Calculated properties

crystal & case & theory & minimum Ga–S distance [Å] \\
\hline
one Ga atom on free-standing monolayer 1H-WS2 with a vacancy of one W and three of its S neighbours (cut from the upper face) & at the transition state for passing through & r²SCAN+rVV10 & 2.54 \\